Computed values

* AlAs(110)/Rh2Si interface: DFT (r2SCAN) interface energy 0.616 J/m^2
* cubic PdCu3(110) on a rhombohedral NaInS2(10-14) substrate: r2SCAN+rVV10 (remark: this method failed a lab check: work of separation) work of interfacial separation 1.54 J/m^2
* cubic FeS2(100) on a cubic BeSe(100) substrate, coincidence cell 2: r2SCAN+rVV10 work of interfacial separation 1.01 J/m^2, minimum interfacial distance 2.03 Å, interface dipole potential step ΔV -0.334 eV
* orthorhombic SrH2(001)/orthorhombic CaH2(100) interface, coincidence cell 2: r2SCAN+rVV10 with HSE06 band edges valence-band offset (SrH2 minus CaH2) -0.475 eV, conduction-band offset (SrH2 minus CaH2) -0.394 eV
* Sb(0001)/ML HfS2 junction: r2SCAN+rVV10 ideal work of separation (unrelaxed) 0.247 J/m^2, height of the monolayer above the substrate surface 3.31 Å, contact work function 4.42 eV, sheet-induced vacuum level shift 0.676 eV
* bcc Na(110) on a tetragonal MoO2(100) substrate, coincidence cell 3: r2SCAN+rVV10 work of interfacial separation 1.47 J/m^2, minimum interfacial distance 2.19 Å, junction contact potential -3.12 eV
* hexagonal Mg(10-11) on an orthorhombic BiTi8O7(010) substrate: r2SCAN+rVV10 work of interfacial separation 1.28 J/m^2, minimum interfacial distance 1.95 Å, junction contact potential -0.302 eV
* AuCu3-type TmIn3(100) on a cubic RbH(100) substrate: r2SCAN+rVV10 minimum interfacial distance 2.16 Å, interface dipole potential step ΔV 3.43 eV